1. monoclinic hafnium(IV) oxide, F_O–Y_Hf center, charge +1, spin 1/2, on the O site with 3 Hf at a mean 2.08 Å, about C1 symmetry, nucleus: Hf with 7 O at 2.04 to 2.24 Å, 2.15 Å from the atom with the most spin: PBEsol on HSE06 geometries net spin on the atom (in its Voronoi cell) -0.009 electrons
2. 4H-carborundum, B_C–Ge_Si center, 4H polytype, charge 0, spin 1/2, on the hexagonal site of Si and the quasi-cubic site of C, about C1 symmetry, nucleus: C with 4 Si at 1.89 Å, 6.2 Å from the atom with the most spin: r²SCAN on HSE06 geometries net spin on the atom (in its Voronoi cell) 0.061 electrons